r2SCAN+rVV10 predicts that the band of the O-H stretch of weakly hydrogen-bonded OH bonded to Si (the higher in wavenumber of 2 such; 2 modes per cell) at the reacting site after the step O-Ru(C5H5)* + HCOOH → O-Ru(O2CH)* + CpH (earlier: RuCp2 binds at O-H and loses Cp as CpH) on Q³ α-cristobalite SiO2(101) surface (4.9 SiOH nm⁻²) (1.6 nm² cell) (remark: such values missed their lab check in r2SCAN+rVV10; the product may have lower forms; rough for a hydrogen-bonded group) has a Morse estimate of the anharmonic vibrational wave number of 3559 cm⁻¹.
r2SCAN+rVV10 gives the band of the O-H stretch of hydrogen-bonded OH bonded to Ga and In (the higher in wavenumber of 2 such; one mode per cell) at the reacting site before the step O-H* + O-SiH2(NEt2)* → (O)2SiH2* + HNEt2 (earlier: SiH2(NEt2)2 binds at O-H and loses NEt2 as HNEt2) on amorphous InGaZnO4 with 6.9 OH per nm² (1.2 nm² cell) (remark: such values missed their lab check in r2SCAN+rVV10; one small patch, and a learned potential made the glass; rough for a hydrogen-bonded group) a Morse estimate of the anharmonic vibrational wave number of 3165 cm⁻¹.